DFT results

1. ordered W₀.₅Mo₀.₅Si₂ (C2/m), (100) face, 11.7 Å film: GGA-PBEsol work function Φ 4.5 eV
2. WTa₂S₆ (Cm), 2D sheet, 2 layers: DFT-LDA work function Φ 6.2 eV
3. Ag (Fm3̄m), (111) face, 14.4 Å film: GGA-PBE work function Φ 4.4 eV [lab value: work function = 4.42 eV (single crystal, (111) face)]
4. Al₁₂Ta, slab cut parallel to the (001) plane, about 8 Å thick, with In for the outermost Al: r2SCAN meta-GGA work function Φ 3.9 eV
5. NiSi (Pmmn), (100) face, 13.3 Å film: r²SCAN+rVV10 work function Φ 4.9 eV [lab value: NiSi (Pnma): work function = 4.84 eV (approximate value)]
6. RhLi (P6̄m2), (112̄0) face, 3.9 Å film: GGA-PBEsol work function Φ 3.6 eV
7. NbP (I4₁md), (110) face, 7.0 Å film: GGA-PBE work function Φ 3.9 eV
8. Al₂CuNiPt (P3m1), (112̄0) face, 8.1 Å film: GGA-PBE work function Φ 4.7 eV